crystal & system & theory & remark & stable charge state q for E_F anywhere in the Si0.75Ge0.25 band gap [e] \\
\hline
Si dangling bond (backed by three Si) with added H near the interface of SiO2 on Si0.75Ge0.25(001) strained to Si & 0.8 Å from interface 2 on the Si0.75Ge0.25 side & r²SCAN & one site in one model; shallow levels aren't counted; a lower structure may be missing & 0.00 \\